Task: estimate the HSE result for a C–Ge defect pair (C_O–Ge_Al) in alpha-Al2O3 (charge 0, spin 1/2, about C1 symmetry, nucleus: Al with 5 O at 1.85 to 2.03 Å and 1 C at 2.00 Å, 2.0 Å from the atom with the most spin) (remark: the isotropic part lacks core polarization).
Answer: principal ²⁷Al hyperfine coupling of smallest magnitude 22.2 MHz, intermediate-magnitude principal value of the ²⁷Al hyperfine tensor 22.5 MHz and largest-magnitude principal component of A(²⁷Al) 36.7 MHz